a normal Si-O bond in the near-interface region of SiO₂ on GaN(1-100) (1.3 Å into the amorphous SiO2 from interface 1, total charge 0, reaction: Si-O + HF → Si-F + H-O) was studied in r²SCAN (remark: one path at one site in one model; not checked against measurements), where its relative energy of the initial state (zero: separated neutral site and HF gas molecule) equals -0.04 eV, its apparent reaction barrier measured from the isolated neutral site and gaseous HF equals 1.61 eV and its formation energy of the final state from the neutral site and gas-phase HF equals 0.86 eV.

Within harmonic transition-state theory on RPBE//rev-vdW-DF2, the reaction AlH3(N(CH3)3)* → AlH2(N(CH3)3)* + H* on Mo(110) precovered with 3.6 N(CH3)2 per nm² (1.12 nm² cell) (remark: the layer rearranges into a higher form than its reference, and a lower one may exist; may be too fast, as any rise to the separated fragments isn't counted) is found to have a log10(s_r) at 300 °C, with s_r the reactive sticking coefficient without blocking by the layer of -1.0.

The etch step (*C)3CH + O(g) → (*C)3C• + OH(g) (O• taking H) on diamond(111) fully terminated by H, one per top-layer C atom (0.88 nm² cell) was studied in rev-vdW-DF2//r²SCAN+rVV10 (remark: not checked against measurements; other bonds change too), where its E_rxn, isolated reactants to isolated products equals -0.29 eV, its energy of the adsorbed products relative to the separated reactants, before desorption equals -4.70 eV and its desorption energy (E_des) of the gas-phase product equals 4.40 eV.

Within r²SCAN, Hf on Ga's site near the interface of amorphous Al2O3 on amorphous InGaZnO4 (0.4 Å into the amorphous InGaZnO4 from interface 2, at a site bonded to 5 O, Fermi level at the VBM of amorphous InGaZnO4, against hcp Hf and α-Ga) (remark: one site in one model; not checked against measurements) is found to have a defect formation energy in charge state +1 of -6.64 eV.

the third transition state in the aqueous oxidation of the Ge-Si bond of Ge(OH)3-SiH3 (a cluster model of SiGe) by H2O2 with F⁻ (3 further explicit waters, etchant at 1 mol/L, its parts already together, multistep oxidation; at this point: Si-O forms and H transfer) was studied in ωB97M-V/SMD//B3LYP-D4, where its partial charge on the central Ge from IAO population analysis equals 0.82 e and its IAO charge on the leaving Si equals 1.06 e.

Within PBEsol, 5-atom Bi cluster on the Al(111) surface (lowest form found, unreacted with the surface) (remark: the same calculation in r2SCAN+rVV10 missed its lab check) is found to have an energy per atom to break the cluster up completely into isolated adatoms on the surface of -0.08 eV, a reaction energy for cluster(N) → cluster(N−1) + isolated adatom, all adsorbed of -0.01 eV, an average energy per atom needed to remove all atoms of the cluster from the surface to vacuum as free atoms of 3.16 eV and an E_frag (3 + 2 atoms, fragments adsorbed) of 0.01 eV.

Within HSE06, the Cu-In pair (Cu_Zn–In_Zn) in wurtzite ZnO (charge +1, spin 1/2, about C1 symmetry, nucleus: O with 1 Cu at 1.93 Å and 3 Zn at 1.98 to 1.99 Å, 1.93 Å from the atom with the most spin) is found to have an a_iso(¹⁷O) of -37.1 MHz, a ¹⁷O dipolar hyperfine coupling T (A∥ = a_iso + 2T) of -14.4 MHz, an oxygen-17 quadrupole coupling constant (QCC) of -1.68 MHz, an asymmetry parameter η of 0.13, a net spin within the atom's Voronoi cell of 0.079 electrons and a net s-electron spin within the atom's projector augmented-wave sphere of 0.005 electrons.

Within r²SCAN ΔSCF, the Be-Si pair (Be_Ga–Si_Ga) in zinc-blende GaAs [F-43m] (charge 0, atom: Be with 4 As at 2.28 to 2.34 Å, part of the defect) (remark: such values missed their lab check, which had only other elements; one k-point can split like atoms by about 0.3 eV; functionals differ on Be's initial-state shifts) is found to have a Be 1s BE shift due to initial-state effects, relative to the Be-on-Ga defect at q = -1 of 0.29 eV and a core-hole screening contribution to the Be 1s binding-energy shift with respect to substitutional Be_Ga with charge -1 of 0.01 eV.

Within PBE0-D3(BJ)/SMD//B3LYP-D4, SiGe cluster model Si(GeH₃)(SiH₃)₂-H undergoing Si-H oxidation by H₂O₂ in water (3 further explicit waters, etchant at 1 mol/L, multistep oxidation) (remark: this method missed its lab check; the change with temperature is unreliable) is found to have a decadic logarithm of the Eyring–Polanyi rate per bond in s⁻¹ at 80 °C with etchant at 1 mol dm⁻³ of -8.0.

a monolayer of SnTe isostructural with SnS (at -2% strain along the zigzag axis with the other axis held, in a form that is relaxed from a start with the two planes slid opposite ways, and the metals close together between the chalcogens, on the polar form's lattice) was studied in r²SCAN+rVV10 (remark: not checked against measurements), where its E_tot w.r.t. the polar form equals 107.69 meV per 4-atom cell.

The band of the Ru-C stretch of CH bonded to two C and Ru (mixed with the skeletal bend at C bonded to three C and Ru; skeletal bend at Ru bonded to five C and two O; one mode per cell) at the reacting site after the step O-H* + Ru(EtCp)(dmpd) → O-Ru(dmpd)* + EtCpH (dmpd = 2,4-dimethylpentadienyl) on (101)-oriented alpha-cristobalite SiO₂ with 4.9 Q3 Si-OH surface sites per nm² (1.6 nm² cell) was studied in PBEsol (remark: not checked against measurements; the product may have lower forms; rough, from few k-points), where its integrated IR absorption intensity per cell, summed over both in-plane polarisations equals 1.3 km/mol.

Within r²SCAN with HSE06 band edges, Co on Pb's site in PbZrO3 [Pbam] (on the 4g site with 4 O neighbours at a mean 2.50 Å, with the pure elements as reservoirs) (remark: not checked against measurements) is found to have a defect formation energy at mid-gap of 1.47 eV and a stable charge state q at midgap E_F of 0.00 e.